First-principles data

crystal  space group  system  method  mean lateral strain ε_lat [%]
Ti4O5  I4/m  uniaxial strain ε = +2% along [001]  DFT-r2SCAN  -0.382
NbTa5  P-3m1  uniaxial strain ε = +0.75% along [0001]  DFT-r2SCAN  -0.256